DFT results

adsorbed Rh(CH2CHCH2)(CO)2 on Rh(100) by rev-vdW-DF2 (remark: this method missed its lab check on binding energies) -> adsorption free energy in the harmonic approximation at 200 °C and 10 Pa -2.32 eV, adsorption free energy in the harmonic approximation at 300 °C and 10 Pa -2.01 eV, adsorption free energy in the harmonic approximation at 400 °C and 10 Pa -1.71 eV
AlClF2 adsorbed on the (100) facet of NiAl with Al as the terminating layer by rev-vdW-DF2 (remark: this method missed its lab check on binding energies) -> adsorption free energy in the harmonic approximation at 200 °C and 10 Pa -1.42 eV, adsorption free energy in the harmonic approximation at 300 °C and 10 Pa -1.16 eV, adsorption free energy in the harmonic approximation at 400 °C and 10 Pa -0.90 eV